Relaxed structures from a DFT study of these cases:
- F on N's site with added H near the interface of Si3N4 on the polar faces of GaN
- F on N's site near the interface of Si3N4 on the polar faces of GaN

They can include metastable forms and reference structures, such as a clean host or a free molecule. Learned potentials proposed many of the starting structures, and made any amorphous part.

A periodic cell (FGa75H22N145Si50, charge +3), relaxed in r2SCAN:
293
Lattice="11.4786 0 0 -0.4415 11.4701 0 -0.2932 -0.2245 23.9293" pbc="T T T"
H 7.24 10.289 0.033
N 10.159 1.23 0.446
N 0.032 6.63 0.552
N 9.184 4.404 0.694
N 1.685 0.434 0.85
N 6.993 1.967 0.807
N 3.839 2.714 0.843
N 0.761 3.565 0.842
N 6.131 4.982 0.77
N 2.168 8.858 0.834
N 10.538 9.634 0.79
N 4.303 11.092 0.787
N 3.057 5.777 0.877
N 8.305 7.355 0.942
N 5.268 8.081 0.905
N 7.416 10.401 1.022
Ga 8.739 2.499 1.243
Ga 10.134 7.839 1.349
Ga 9.231 10.973 1.309
Ga 6.528 0.274 1.442
Ga 0.401 1.679 1.354
Ga 5.69 3.173 1.404
Ga 10.952 4.875 1.418
Ga 4.753 6.264 1.408
Ga 1.784 7.032 1.361
Ga 0.842 10.183 1.379
Ga 3.373 0.902 1.452
Ga 2.582 4.084 1.461
Ga 7.845 5.56 1.462
Ga 3.917 9.34 1.49
Ga 7 8.614 1.569
N 0.355 1.744 3.34
N 8.796 2.507 3.274
N 10.968 4.835 3.346
N 10.104 7.849 3.327
N 9.22 10.941 3.301
N 6.533 0.2 3.405
N 3.474 0.951 3.408
N 5.653 3.264 3.373
N 2.57 4.004 3.411
N 7.876 5.553 3.396
N 4.815 6.321 3.39
N 1.693 7.094 3.357
N 3.908 9.368 3.416
N 0.815 10.126 3.364
N 7.004 8.614 3.484
Ga 7.013 2 3.942
Ga 1.682 0.455 3.97
Ga 10.092 1.241 3.978
Ga 3.9 2.736 4.015
Ga 0.804 3.511 3.985
Ga 9.214 4.266 3.968
Ga 6.097 5.03 4.006
Ga 3.023 5.808 3.965
Ga -0.048 6.603 4.005
Ga 8.353 7.337 4.014
Ga 5.222 8.086 4.046
Ga 2.121 8.866 4.01
Ga 10.532 9.654 3.96
Ga 7.457 10.437 3.991
Ga 4.343 11.162 4.045
N 7.008 1.994 5.932
N 9.219 4.275 5.939
N 3.022 5.809 5.948
N 10.531 9.658 5.942
N 1.688 0.463 5.959
N 10.095 1.229 5.958
N 3.9 2.747 5.978
N 0.809 3.515 5.955
N 6.109 5.035 5.966
N -0.061 6.584 5.973
N 8.344 7.349 6.002
N 5.22 8.101 5.998
N 2.128 8.881 5.974
N 7.454 10.427 5.963
N 4.343 11.165 6.002
Ga 7.877 5.53 6.519
Ga 6.983 8.651 6.53
Ga 6.555 0.221 6.58
Ga 3.445 0.972 6.601
Ga 0.383 1.736 6.604
Ga 8.763 2.491 6.567
Ga 5.668 3.241 6.571
Ga 2.577 4.027 6.58
Ga 10.985 4.787 6.575
Ga 4.778 6.303 6.579
Ga 1.721 7.09 6.576
Ga 10.131 7.891 6.558
Ga 3.888 9.383 6.596
Ga 0.816 10.163 6.6
Ga 9.217 10.923 6.588
N 8.759 2.505 8.54
N 5.666 3.242 8.541
N 7.876 5.561 8.515
N 4.787 6.297 8.547
N 1.718 7.095 8.539
N 6.99 8.642 8.54
N 6.549 0.202 8.563
N 3.448 0.973 8.572
N 0.392 1.733 8.595
N 2.578 4.025 8.554
N 10.993 4.796 8.551
N 10.114 7.915 8.586
N 3.891 9.365 8.553
N 0.817 10.157 8.596
N 9.213 10.92 8.572
Ga 8.331 7.36 8.816
Ga 9.216 4.294 9.104
Ga 6.107 5.017 9.125
Ga -0.039 6.592 9.109
Ga 5.215 8.087 9.116
Ga 10.093 1.242 9.175
Ga 6.992 1.988 9.168
Ga 3.894 2.754 9.196
Ga 0.843 3.512 9.223
Ga 3.012 5.799 9.178
Ga 2.133 8.868 9.202
Ga 7.447 10.424 9.164
Ga 4.317 11.153 9.158
Ga 1.714 0.456 9.264
Ga 10.549 9.717 9.252
N 9.203 4.361 11.047
N 10.072 1.254 11.126
N 6.121 4.992 11.096
N 3.011 5.799 11.137
N -0.053 6.628 11.061
F 8.397 7.406 11.077
N 5.244 8.048 11.07
N 4.282 11.101 11.107
N 7 1.98 11.152
N 3.89 2.765 11.162
N 0.83 3.533 11.237
N 2.138 8.835 11.178
N 7.448 10.409 11.154
N 1.729 0.447 11.262
N 10.557 9.788 11.344
Ga 10.977 4.85 11.65
Ga 6.464 0.197 11.714
Ga 8.783 2.551 11.689
Ga 4.783 6.255 11.715
Ga 10.346 7.982 11.742
Ga 3.91 9.306 11.744
Ga 5.643 3.195 11.783
Ga 7.802 5.402 11.786
Ga 1.723 7.047 11.814
Ga 6.824 8.766 11.787
Ga 3.499 0.98 11.858
Ga 0.36 1.72 11.856
Ga 2.605 4.049 11.931
Ga 9.122 11.052 11.899
Ga 0.992 10.157 12.023
H 3.798 1.124 13.444
H 0.198 1.506 13.387
N 6.111 -0.022 13.541
N 8.957 2.971 13.537
N 10.826 5.214 13.587
N 8.182 5.806 13.585
N 5.041 6.082 13.598
N 6.982 8.244 13.564
N 1.432 7.129 13.738
N 10.035 7.856 13.663
N 4.071 8.682 13.736
N 2.945 4.285 13.797
N 9.031 0.001 13.926
N 5.572 3.128 13.85
H 0.012 4.523 14.021
H 10.231 8.79 14.048
N 1.561 9.802 13.956
H 6.542 3.358 14.094
Si 9.205 4.565 14.101
H 4.29 9.615 14.125
Si 8.348 7.402 14.187
Si 5.47 7.589 14.215
Si -0.107 6.745 14.339
Si 4.551 4.632 14.365
H 0.451 2.643 14.457
Si 2.41 8.346 14.502
H 9.335 11.011 14.502
Si 5.563 1.311 14.571
Si 6.961 11.196 14.632
Si 8.829 1.735 14.714
N 0.543 3.41 15.127
N 7.247 1.389 15.256
Si 2.177 3.895 15.273
Si 0.915 10.598 15.264
N 1.512 0.803 15.499
N 10.678 10.604 15.655
N 3.372 2.726 15.833
N 9.216 4.329 15.754
N 8.486 7.872 15.842
N 4.647 0.437 15.895
N 10.1 1.826 15.892
N 5.71 7.645 15.905
N 6.598 10.171 15.916
N -0.379 6.773 16.032
N 4.711 4.822 16.083
Si 10.626 3.442 16.191
N 2.819 8.031 16.165
Si -0.113 0.779 16.281
Si 3.014 1.17 16.286
H 9.047 5.093 16.399
N 1.952 5.25 16.39
Si 7.041 8.599 16.464
Si 9.809 7.57 16.932
Si 4.386 7.914 16.917
N 1.299 10.011 16.889
Si 5.274 10.861 16.935
Si 4.539 3.329 16.986
H 6.434 2.06 17.079
Si 3.45 5.384 17.208
Si 0.514 5.72 17.196
Si -0.354 10.176 17.304
N 4.256 9.564 17.527
N 11.083 4.191 17.622
Si 2.52 9.159 17.625
N 5.689 2.343 17.718
H 6.818 6.026 17.838
N 2.579 1.348 17.922
N 10.303 8.901 17.941
N -0.153 0.295 17.986
N 9.396 6.409 18.089
N 4.071 6.686 18.102
N 6.85 0.11 18.172
N 3.487 3.988 18.187
N 7.096 8.758 18.159
H 2.063 0.597 18.356
N 0.606 6.739 18.596
H 8.711 2.129 18.73
Si 7.922 5.969 18.811
Si 2.674 2.719 18.945
Si 7.372 10.357 18.895
N 9.653 2.188 19.106
Si 10.063 3.866 19.075
Si 5.898 1.265 19.166
N 8.361 4.407 19.346
N 2.108 8.84 19.339
Si 10.365 0.67 19.427
Si 10.568 6.494 19.391
N 8.983 10.659 19.499
Si 6.505 8.113 19.737
Si 10.107 9.285 19.66
Si 4.285 6.261 19.84
N 4.974 -0.088 19.951
N 1.309 3.018 19.974
Si 1.61 7.258 19.96
N 3.841 2.275 20.098
N 10.937 4.961 20.081
N 5.432 4.885 20.163
N 2.57 5.849 20.272
N 7.501 6.846 20.253
N 9.894 7.757 20.318
N 4.895 7.911 20.273
N 6.643 9.742 20.324
N 6.411 2.457 20.375
N 2.142 0.312 20.504
Si 7.121 4.02 20.452
Si 1.136 4.641 20.629
N -0.027 9.88 20.595
Si 1.719 10.058 20.594
Si 3.778 0.723 20.801
Si 4.902 3.353 20.762
Si 4.779 9.723 20.815
N 10.99 0.925 21.134
Si 1.131 1.586 21.064
H -0.388 10.693 21.115
Si 8.695 7.36 21.485
H 0.164 8.225 21.525
N 0.704 7.359 21.563
N 3.136 9.868 21.682
Si 7.26 10.087 21.929
N 8.363 0.278 22.145
N 7.363 4.295 22.183
N 0.779 4.824 22.332
N 8.207 8.738 22.328
N 4.514 3.629 22.414
N 9.55 6.018 22.369
N 5.529 10.136 22.411
H 7.558 0.825 22.472
N 4.078 0.932 22.474
Si 9.801 1.252 22.503
N 1.675 2.291 22.544
N 10.12 3.027 22.522
H 5.49 6.116 22.565
Si -0.161 6.231 22.659
Si 8.97 4.389 22.844
Si 5.784 4.72 22.947
Si 0.38 3.345 23.049
Si 4.051 10.822 22.966
Si 3.428 2.399 23.051
H 1.935 8.632 23.741
H 10.172 9.39 23.698
H 5.02 7.915 23.814
H 7.954 7.287 23.859

A periodic cell (FGa75H22N145Si50, charge +1), relaxed in r2SCAN:
293
Lattice="11.4786 0 0 -0.4415 11.4701 0 -0.2932 -0.2245 23.9293" pbc="T T T"
H 7.24 10.295 0.025
N 10.163 1.229 0.441
N 0.035 6.629 0.549
N 9.186 4.402 0.688
N 1.687 0.431 0.84
N 6.993 1.964 0.79
N 3.838 2.713 0.84
N 0.764 3.563 0.838
N 6.132 4.98 0.765
N 2.168 8.856 0.83
N 10.541 9.633 0.783
N 4.303 11.091 0.783
N 3.056 5.776 0.86
N 8.305 7.354 0.931
N 5.266 8.08 0.893
N 7.418 10.402 1.013
Ga 8.738 2.494 1.243
Ga 10.136 7.839 1.348
Ga 9.234 10.971 1.31
Ga 6.529 0.273 1.443
Ga 0.405 1.677 1.358
Ga 5.692 3.168 1.401
Ga 10.955 4.873 1.416
Ga 4.75 6.263 1.405
Ga 1.787 7.03 1.366
Ga 0.844 10.182 1.384
Ga 3.372 0.901 1.455
Ga 2.585 4.086 1.465
Ga 7.846 5.559 1.458
Ga 3.917 9.338 1.49
Ga 6.999 8.613 1.56
N 0.358 1.743 3.337
N 8.797 2.498 3.26
N 10.973 4.834 3.335
N 10.107 7.847 3.314
N 9.224 10.938 3.292
N 6.532 0.197 3.397
N 3.473 0.947 3.406
N 5.652 3.256 3.361
N 2.571 4.006 3.409
N 7.874 5.547 3.382
N 4.811 6.319 3.377
N 1.695 7.092 3.354
N 3.908 9.365 3.41
N 0.817 10.123 3.361
N 7.002 8.613 3.467
Ga 7.012 1.997 3.949
Ga 1.682 0.45 3.985
Ga 10.094 1.236 3.985
Ga 3.899 2.734 4.023
Ga 0.805 3.511 3.995
Ga 9.219 4.259 3.96
Ga 6.09 5.027 4.001
Ga 3.025 5.809 3.985
Ga -0.048 6.601 4.009
Ga 8.352 7.335 4.01
Ga 5.223 8.082 4.048
Ga 2.122 8.864 4.023
Ga 10.534 9.65 3.967
Ga 7.459 10.434 3.993
Ga 4.344 11.157 4.051
N 7.006 1.991 5.923
N 9.229 4.26 5.91
N 6.094 5.027 5.942
N 10.533 9.652 5.933
N 7.459 10.427 5.948
N 1.686 0.458 5.961
N 10.098 1.223 5.953
N 3.896 2.743 5.976
N 0.81 3.517 5.955
N 3.023 5.812 5.956
N -0.062 6.583 5.962
N 8.341 7.341 5.968
N 5.219 8.096 5.984
N 2.13 8.878 5.978
N 4.343 11.158 5.998
Ga 7.874 5.511 6.49
Ga 6.986 8.647 6.534
Ga 6.558 0.215 6.588
Ga 3.445 0.965 6.614
Ga 0.384 1.737 6.617
Ga 8.763 2.486 6.572
Ga 5.666 3.238 6.582
Ga 2.578 4.029 6.598
Ga 10.981 4.792 6.587
Ga 4.785 6.304 6.604
Ga 1.713 7.09 6.601
Ga 10.12 7.884 6.57
Ga 3.895 9.372 6.616
Ga 0.812 10.156 6.622
Ga 9.222 10.915 6.603
N 7.868 5.509 8.418
N 8.755 2.494 8.531
N 5.656 3.227 8.537
N 6.997 8.648 8.493
N 6.549 0.196 8.552
N 3.445 0.966 8.571
N 0.396 1.743 8.595
N 2.577 4.034 8.561
N 10.986 4.808 8.551
N 4.798 6.3 8.563
N 1.706 7.099 8.551
N 10.098 7.914 8.556
N 3.904 9.355 8.561
N 0.817 10.152 8.601
N 9.226 10.918 8.569
Ga 8.313 7.322 8.833
Ga 9.201 4.294 9.099
Ga 10.094 1.242 9.18
Ga 6.987 1.978 9.183
Ga 3.885 2.75 9.209
Ga 0.833 3.531 9.239
Ga 6.116 5 9.15
Ga 3.013 5.814 9.204
Ga -0.063 6.617 9.163
Ga 5.253 8.093 9.174
Ga 2.144 8.87 9.229
Ga 7.454 10.415 9.175
Ga 4.321 11.147 9.172
Ga 1.71 0.455 9.282
Ga 10.551 9.703 9.305
F 7.571 6.857 10.579
N 9.179 4.353 11.04
N 10.079 1.288 11.12
N 6.044 4.896 11.124
N -0.138 6.721 11.089
N 5.334 8.085 11.116
N 7.451 10.452 11.139
N 4.28 11.108 11.112
N 6.986 1.965 11.159
N 3.847 2.752 11.167
N 0.809 3.578 11.241
N 2.991 5.841 11.154
N 2.175 8.856 11.189
N 1.727 0.465 11.269
N 10.614 9.833 11.36
Ga 10.942 4.927 11.632
Ga 6.476 0.158 11.716
Ga 8.771 2.557 11.688
Ga 4.795 6.283 11.706
Ga 9.891 8.037 11.677
Ga 7.192 8.628 11.73
Ga 3.978 9.289 11.75
Ga 0.361 1.75 11.849
Ga 5.603 3.155 11.786
Ga 7.747 5.374 11.785
Ga 1.642 7.094 11.808
Ga 9.151 11.053 11.843
Ga 3.489 0.969 11.861
Ga 2.593 4.085 11.923
Ga 0.97 10.143 12.006
H 0.202 1.549 13.384
N 6.102 -0.025 13.548
H 3.816 1.128 13.452
N 8.944 2.98 13.543
N 10.818 5.232 13.588
N 8.177 5.821 13.581
N 5.052 6.096 13.602
N 6.994 8.286 13.612
N 10.072 7.882 13.73
N 2.954 4.287 13.801
N 1.447 7.125 13.755
N 4.078 8.685 13.755
N 9.023 0.018 13.926
N 5.564 3.12 13.862
H 0.014 4.55 13.992
N 1.576 9.807 13.97
H 6.541 3.346 14.079
Si 9.198 4.582 14.09
H 10.269 8.817 14.102
H 4.295 9.625 14.128
Si 8.376 7.43 14.176
Si 5.495 7.612 14.204
Si -0.117 6.782 14.323
H 0.449 2.664 14.444
Si 4.561 4.647 14.356
Si 2.419 8.346 14.497
H 9.328 11.018 14.481
Si 5.561 1.308 14.562
Si 6.959 11.186 14.623
Si 8.821 1.732 14.707
N 0.55 3.412 15.137
N 7.241 1.384 15.264
Si 2.183 3.9 15.269
Si 0.922 10.599 15.265
N 1.513 0.806 15.506
N 10.682 10.61 15.664
N 3.369 2.727 15.845
N 9.218 4.341 15.75
N 4.647 0.438 15.906
N 10.096 1.834 15.894
N 5.707 7.644 15.913
N 8.486 7.859 15.866
N 6.602 10.174 15.93
N -0.364 6.769 16.043
N 4.717 4.822 16.085
Si 10.625 3.451 16.179
N 2.817 8.036 16.181
Si -0.114 0.787 16.274
Si 3.016 1.17 16.287
H 9.062 5.116 16.383
N 1.961 5.246 16.404
Si 7.043 8.591 16.457
Si 9.819 7.568 16.926
Si 4.389 7.917 16.916
N 1.305 10.027 16.904
Si 5.276 10.859 16.929
Si 4.543 3.328 16.981
H 6.426 2.047 17.065
Si 3.461 5.384 17.208
Si 0.519 5.724 17.189
Si -0.351 10.184 17.305
N 4.261 9.567 17.541
N 11.082 4.19 17.623
Si 2.524 9.161 17.618
N 5.697 2.344 17.718
H 6.822 6.033 17.84
N 2.586 1.347 17.93
N 10.317 8.902 17.947
N -0.155 0.302 17.989
N 9.405 6.415 18.099
N 4.077 6.685 18.108
N 6.86 0.112 18.177
N 3.503 3.99 18.196
N 7.097 8.758 18.162
H 2.058 0.6 18.355
N 0.613 6.731 18.607
H 8.734 2.126 18.673
Si 7.929 5.975 18.807
Si 2.678 2.723 18.941
Si 7.377 10.353 18.891
N 9.646 2.189 19.118
Si 10.065 3.868 19.066
Si 5.913 1.265 19.158
N 8.361 4.41 19.343
N 2.113 8.839 19.343
Si 10.365 0.671 19.422
Si 10.574 6.494 19.392
N 8.986 10.658 19.506
Si 6.509 8.115 19.732
Si 10.116 9.284 19.656
Si 4.287 6.264 19.837
N 4.98 -0.08 19.954
N 1.306 3.019 19.969
Si 1.616 7.258 19.96
N 3.826 2.285 20.114
N 10.934 4.959 20.085
N 5.436 4.888 20.169
N 2.576 5.849 20.281
N 7.505 6.849 20.255
N 9.903 7.759 20.325
N 4.901 7.913 20.28
N 6.645 9.745 20.325
N 6.407 2.46 20.373
Si 7.121 4.022 20.446
N 2.146 0.31 20.508
Si 1.134 4.641 20.625
N -0.022 9.88 20.602
Si 1.724 10.056 20.592
Si 3.78 0.729 20.799
Si 4.902 3.355 20.76
Si 4.785 9.727 20.812
N 10.993 0.927 21.133
Si 1.134 1.588 21.058
H -0.382 10.695 21.118
Si 8.699 7.363 21.482
H 0.171 8.225 21.53
N 0.71 7.359 21.57
N 3.141 9.868 21.683
Si 7.264 10.088 21.925
N 8.367 0.279 22.145
N 7.367 4.294 22.179
N 0.78 4.822 22.33
N 8.21 8.739 22.326
N 4.518 3.63 22.415
N 9.552 6.019 22.368
N 5.533 10.14 22.411
H 7.565 0.822 22.491
N 4.08 0.933 22.474
Si 9.806 1.252 22.501
N 1.677 2.292 22.54
N 10.124 3.027 22.52
H 5.497 6.115 22.562
Si -0.157 6.231 22.659
Si 8.973 4.389 22.842
Si 5.788 4.718 22.945
Si 3.429 2.399 23.049
Si 0.383 3.344 23.047
Si 4.054 10.822 22.965
H 1.933 8.628 23.737
H 10.178 9.391 23.691
H 7.956 7.285 23.849
H 5.014 7.914 23.802

A periodic cell (FGa75H22N145Si50, charge +1), relaxed in r2SCAN:
293
Lattice="11.4786 0 0 -0.4415 11.4701 0 -0.2932 -0.2245 23.9293" pbc="T T T"
H 7.271 10.28 0.027
N 10.162 1.218 0.445
N 0.032 6.622 0.55
N 9.184 4.395 0.688
N 1.686 0.418 0.845
N 6.994 1.95 0.793
N 3.836 2.703 0.841
N 0.762 3.556 0.839
N 6.131 4.971 0.768
N 2.168 8.847 0.844
N 10.541 9.624 0.793
N 4.303 11.08 0.785
N 3.055 5.769 0.866
N 8.306 7.346 0.932
N 5.267 8.071 0.897
N 7.424 10.39 1.018
Ga 8.738 2.485 1.248
Ga 9.237 10.959 1.33
Ga 6.534 0.258 1.448
Ga 0.405 1.668 1.36
Ga 5.693 3.157 1.403
Ga 10.953 4.867 1.423
Ga 4.75 6.256 1.415
Ga 1.783 7.02 1.376
Ga 10.135 7.83 1.358
Ga 0.841 10.171 1.399
Ga 3.372 0.889 1.458
Ga 2.584 4.078 1.466
Ga 7.846 5.551 1.462
Ga 3.919 9.327 1.5
Ga 7 8.603 1.566
N 0.359 1.729 3.339
N 8.801 2.484 3.262
N 10.974 4.826 3.342
N 10.107 7.834 3.32
N 9.224 10.917 3.313
N 6.54 0.176 3.404
N 3.475 0.932 3.407
N 5.655 3.241 3.361
N 2.573 3.993 3.408
N 7.877 5.534 3.382
N 4.813 6.311 3.385
N 1.69 7.079 3.364
N 3.913 9.349 3.421
N 0.813 10.108 3.377
N 7.006 8.597 3.47
Ga 7.016 1.979 3.949
Ga 1.683 0.437 3.989
Ga 10.096 1.219 3.99
Ga 3.902 2.72 4.02
Ga 0.806 3.498 3.995
Ga 9.218 4.247 3.966
Ga 6.096 5.014 4.003
Ga 3.025 5.797 3.984
Ga -0.055 6.595 4.031
Ga 8.354 7.321 4.021
Ga 2.126 8.85 4.029
Ga 10.532 9.625 3.997
Ga 7.459 10.406 4.021
Ga 5.237 8.072 4.069
Ga 4.348 11.144 4.056
N 7.013 1.966 5.921
N 9.233 4.245 5.911
N 6.1 5.012 5.938
N 1.69 0.44 5.966
N 10.102 1.199 5.957
N 3.9 2.727 5.97
N 0.816 3.498 5.954
N 3.02 5.798 5.953
N -0.073 6.581 5.988
N 8.345 7.318 5.963
N 5.242 8.085 6.01
N 2.138 8.864 5.983
N 10.528 9.614 5.971
N 7.46 10.383 5.982
N 4.347 11.145 6.002
Ga 7.882 5.512 6.514
Ga 6.566 0.19 6.593
Ga 3.45 0.953 6.612
Ga 0.386 1.72 6.617
Ga 8.769 2.47 6.566
Ga 5.674 3.223 6.569
Ga 2.583 4.013 6.591
Ga 10.986 4.777 6.581
Ga 4.788 6.287 6.591
Ga 1.713 7.076 6.598
Ga 7.026 8.588 6.619
Ga 3.905 9.358 6.615
Ga 0.813 10.136 6.623
Ga 9.221 10.893 6.618
Ga 10.074 7.851 6.657
N 7.866 5.455 8.413
N 8.771 2.459 8.519
N 5.661 3.203 8.52
N 11.01 4.789 8.542
N 4.796 6.284 8.544
N 6.558 0.174 8.558
N 3.453 0.958 8.572
N 0.401 1.724 8.597
N 2.59 4.016 8.556
N 1.719 7.087 8.552
N 10.048 7.868 8.648
N 7.036 8.572 8.586
N 3.905 9.349 8.564
N 0.823 10.141 8.608
N 9.225 10.895 8.593
Ga 9.22 4.261 9.078
Ga 6.121 4.979 9.119
Ga -0.057 6.601 9.133
Ga 5.251 8.072 9.137
Ga 10.1 1.219 9.187
Ga 7.001 1.968 9.163
Ga 3.905 2.743 9.204
Ga 0.848 3.513 9.228
Ga 3.028 5.796 9.19
Ga 2.147 8.858 9.22
Ga 7.452 10.376 9.187
Ga 4.329 11.14 9.165
Ga 1.721 0.448 9.275
Ga 8.266 7.171 9.287
Ga 10.55 9.67 9.279
N 9.242 4.33 11.006
N 10.086 1.274 11.129
N 7.002 2.003 11.138
N 6.14 4.973 11.075
N 3.051 5.813 11.145
N -0.008 6.66 11.083
N 5.254 8.07 11.091
N 4.286 11.119 11.113
N 3.918 2.785 11.166
N 0.853 3.557 11.234
N 2.162 8.852 11.195
N 7.414 10.499 11.161
N 1.774 0.505 11.27
Ga 7.916 5.745 11.416
N 10.689 9.889 11.371
F 8.672 8.297 11.5
Ga 10.973 4.875 11.62
Ga 6.468 0.241 11.71
Ga 8.781 2.591 11.667
Ga 4.854 6.247 11.703
Ga 0.367 1.748 11.847
Ga 5.687 3.253 11.769
Ga 1.764 7.051 11.825
Ga 10.492 8.078 11.822
Ga 6.844 8.81 11.808
Ga 3.934 9.316 11.751
Ga 3.535 1.02 11.851
Ga 2.627 4.065 11.92
Ga 9.139 11.058 11.868
Ga 1.044 10.219 12.017
H 0.216 1.54 13.383
N 8.208 5.888 13.433
N 6.099 -0.014 13.539
H 3.864 1.171 13.461
N 8.938 2.994 13.52
N 10.83 5.24 13.564
N 5.042 6.102 13.608
N 6.964 8.31 13.615
N 10.108 7.906 13.731
N 2.951 4.291 13.8
N 1.457 7.14 13.757
N 4.076 8.698 13.758
N 9.016 0.028 13.924
N 5.575 3.15 13.855
H 0.001 4.542 13.986
Si 9.158 4.624 14
N 1.583 9.828 13.975
H 6.546 3.379 14.092
Si 8.366 7.433 14.131
H 4.3 9.635 14.134
Si 5.48 7.607 14.222
H 10.303 8.818 14.162
Si -0.095 6.756 14.344
H 0.438 2.674 14.432
Si 4.561 4.648 14.357
Si 5.538 1.326 14.542
Si 2.422 8.365 14.507
H 9.319 11.037 14.49
Si 6.95 11.21 14.625
Si 8.807 1.76 14.688
N 0.538 3.425 15.122
N 7.229 1.404 15.253
Si 2.174 3.903 15.265
Si 0.916 10.618 15.269
N 1.503 0.823 15.508
N 9.199 4.387 15.676
N 10.675 10.626 15.657
N 3.364 2.734 15.841
N 8.487 7.871 15.828
N 4.638 0.443 15.899
N 10.078 1.855 15.883
N 5.702 7.649 15.923
N 6.592 10.185 15.921
N -0.366 6.774 16.044
Si 10.589 3.483 16.139
N 4.709 4.828 16.088
N 2.813 8.044 16.184
Si -0.13 0.809 16.27
Si 3.011 1.177 16.288
H 9.022 5.146 16.321
N 1.949 5.247 16.403
Si 7.043 8.603 16.443
Si 9.806 7.574 16.915
Si 4.384 7.924 16.927
N 1.294 10.035 16.902
Si 5.268 10.868 16.925
Si 4.537 3.334 16.982
H 6.415 2.05 17.06
Si 3.45 5.387 17.208
Si 0.507 5.721 17.192
Si -0.364 10.197 17.3
N 4.254 9.576 17.542
N 11.043 4.199 17.597
Si 2.515 9.169 17.62
N 5.688 2.347 17.716
H 6.807 6.039 17.833
N 2.582 1.349 17.93
N 10.305 8.909 17.934
N -0.17 0.314 17.982
N 9.389 6.424 18.087
N 4.065 6.688 18.109
N 6.854 0.117 18.173
N 3.493 3.992 18.195
N 7.099 8.763 18.15
H 2.054 0.602 18.354
N 0.602 6.732 18.604
H 8.722 2.121 18.664
Si 7.916 5.978 18.798
Si 2.671 2.724 18.943
Si 7.372 10.357 18.885
N 9.63 2.191 19.117
Si 10.046 3.868 19.053
Si 5.907 1.268 19.157
N 8.346 4.413 19.331
N 2.104 8.839 19.34
Si 10.355 0.677 19.423
Si 10.559 6.495 19.384
N 8.98 10.66 19.501
Si 10.108 9.286 19.65
Si 6.504 8.118 19.724
Si 4.278 6.264 19.838
N 4.974 -0.077 19.951
N 1.296 3.018 19.964
Si 1.604 7.257 19.959
N 3.817 2.287 20.118
N 10.921 4.955 20.071
N 5.426 4.89 20.169
N 7.497 6.85 20.247
N 2.565 5.849 20.278
N 9.894 7.759 20.317
N 4.895 7.915 20.273
N 6.64 9.746 20.317
N 6.4 2.463 20.371
Si 7.113 4.026 20.444
N 2.14 0.31 20.505
Si 1.119 4.639 20.621
N -0.03 9.881 20.593
Si 1.717 10.056 20.59
Si 3.775 0.728 20.8
Si 4.894 3.356 20.762
Si 4.778 9.728 20.808
N 10.986 0.926 21.13
Si 1.127 1.587 21.057
H -0.391 10.695 21.109
Si 8.692 7.361 21.478
H 0.158 8.222 21.528
N 0.7 7.358 21.568
N 3.135 9.867 21.678
Si 7.257 10.087 21.921
N 8.36 0.276 22.146
N 7.363 4.293 22.177
N 0.768 4.819 22.325
N 8.203 8.738 22.319
N 4.514 3.626 22.418
N 9.547 6.016 22.364
N 5.527 10.137 22.405
H 7.561 0.814 22.504
N 4.075 0.927 22.475
Si 9.8 1.246 22.506
N 1.673 2.29 22.538
N 10.119 3.021 22.521
H 5.492 6.11 22.566
Si -0.164 6.229 22.662
Si 8.968 4.384 22.843
Si 5.784 4.714 22.95
Si 0.378 3.34 23.048
Si 4.05 10.816 22.966
Si 3.426 2.394 23.052
H 10.179 9.387 23.701
H 5.013 7.904 23.807
H 1.93 8.622 23.751
H 7.959 7.274 23.851
